Computed values

When substitutional Cl on the O site (Cl_O) in ordered Mg₀.₂₅Cd₀.₇₅O in Pmmm (2s site at (0.5, 0, 0.22), at the chemical potential limit giving the lowest defect formation energy) is calculated with r²SCAN with HSE06 band edges (remark: further charges may be stable), the formation energy with Fermi level in mid gap is 0.30 eV.
We ran r²SCAN with HSE06 band edges on Nb on W's site in Ba3SrZn2W2O12 in R3m (site 3a at 0 0 0.38, in the growth that favours it most) (remark: further charges may be stable) and found that its formation energy with Fermi level in mid gap is 0.15 eV.